PBE predicts that K4I3Cl (Pm-3m) has a mean electron mass of 0.37 m_e.

r2SCAN gives ordered TiGe₀.₂₅Si₁.₇₅ (C2) (+2.4% shear strain between [001] and [010]) a mean distance to the nearest neighbour of 2.527 Å, a shortest distance from Si to its first shell of neighbours of 2.487 Å and a longest distance from Si to its first shell of neighbours of 3.272 Å.

AM05 predicts that Co₇Ge₄ (P6̄m2) has a net moment of 0.19 μB/atom.

RPBE predicts that MgTaOs₂C₄ (P4mm) has a density of states within about 0.2 eV of the Fermi level of 0.300 states/eV per atom.